crystal & space group & functional & mean electron effective mass [electron masses] \\
\hline
monoclinic Li$_{2}$TlRhO$_{4}$ & P2/m, #10 & r²SCAN+D3(BJ)-ATM & 0.69 \\